Calculated properties

Formula, Case, Functional, Remark, Result
a-InGaZnO4 model prepared by cooling at 270 K/ps, "Zn atom (bonded to 4 O; 3.01 Å from the defect) at interstitial H (charge -1; as H on metal; nearest metals Zn at 1.6 Å, In at 1.8 Å, Ga at 2.5 Å, Zn at 3.0 Å and In at 3.2 Å)", r2SCAN, such values missed their lab check; a learned potential made the glass; usually not the lowest form at this charge, quadrupole coupling C_Q of ⁶⁷Zn 17.1 MHz; field-gradient asymmetry η 0.70
amorphous indium zinc oxide with an atomic In:Zn ratio of 1:3, "Zn atom (bonded to 4 O; 3.06 Å from the defect) at interstitial H (charge -1; as H on metal; nearest metals Zn at 1.6 Å, Zn at 1.7 Å, In at 2.7 Å, Zn at 2.7 Å and In at 2.8 Å)", LAK on r²SCAN geometries, such values missed their lab check; a learned potential made the glass; usually not the lowest form at this charge, quadrupole coupling C_Q of ⁶⁷Zn 13.5 MHz
"amorphous multicomponent oxide with In, Ga and Zn cations in a mole ratio of 3:1:2", "Zn atom (bonded to 4 O; 2.89 Å from the defect) at interstitial H (charge -1; as a hydroxyl; nearest metals Zn at 2.4 Å, Zn at 2.4 Å, Zn at 2.6 Å, In at 2.6 Å and In at 2.7 Å)", LAK on r²SCAN geometries, "such values missed their lab check; a learned potential made the glass; it may ionize in a larger cell; metals trap two of the electrons, and in HSE06 such forms are almost never as stable as charge +1; the sign means little, as η is near 1", quadrupole coupling C_Q of ⁶⁷Zn 24.9 MHz
"amorphous multicomponent oxide with In, Ga and Zn cations in a mole ratio of 1:1:4", "Zn atom (bonded to 4 O; 3.19 Å from the defect) at an O vacancy holding one H (charge -1; as H on metal; the missing O was bonded to 4 Zn; nearest metals Zn at 1.1 Å, Zn at 1.6 Å, Zn at 2.2 Å, Zn at 3.2 Å and Zn at 3.3 Å)", r2SCAN, "such values missed their lab check; a learned potential made the glass; metals trap two of the electrons, and in HSE06 such forms are almost never as stable as charge +1; includes a lasting rearrangement of the glass", quadrupole coupling C_Q of ⁶⁷Zn 21.3 MHz; field-gradient asymmetry η 0.72
amorphous indium zinc oxide with an atomic In:Zn ratio of 1:5, "Zn atom (neighbours O at 1.93, 1.94, 1.95 and 2.09 Å; nearest metal Zn at 2.68 Å; 3.91 Å from the defect) at interstitial H (charge +1; as a hydroxyl; nearest metals Zn at 2.4 Å, Zn at 2.5 Å, Zn at 2.6 Å, Zn at 2.6 Å and Zn at 2.7 Å)", LAK on r²SCAN geometries, such values missed their lab check; a learned potential made the glass; includes a lasting rearrangement of the glass, quadrupole coupling C_Q of ⁶⁷Zn 17.1 MHz; field-gradient asymmetry η 0.41
amorphous In-Ga-Zn oxide (In:Ga:Zn = 1:1:2), "Zn atom (bonded to 3 O; to 4 O without the defect; 2.57 Å from the defect) at an O vacancy holding two H (charge 0; as two H on metals; the missing O was bonded to 1 In and 3 Zn; nearest metals Zn at 1.8 Å, In at 2.1 Å, Zn at 2.1 Å, Zn at 2.6 Å and Zn at 3.5 Å)", HSE06 on r²SCAN geometries, such values missed their lab check; a learned potential made the glass, quadrupole coupling C_Q of ⁶⁷Zn 49.2 MHz
amorphous gallium zinc oxide with an atomic Ga:Zn ratio of 2:1, "Zn atom (bonded to 4 O at 1.93 to 2.09 Å), pristine structure from quench run 2", HSE06 on r²SCAN geometries, such values missed their lab check; a learned potential made the glass, quadrupole coupling C_Q of ⁶⁷Zn 51.3 MHz
"amorphous multicomponent oxide with In, Ga and Zn cations in a mole ratio of 1:3:6", "Zn atom (bonded to 4 O at 1.91 to 2.05 Å) (the higher in coupling of 2 such), pristine structure from quench run 4", HSE06 on r²SCAN geometries, such values missed their lab check; a learned potential made the glass, quadrupole coupling C_Q of ⁶⁷Zn 34.4 MHz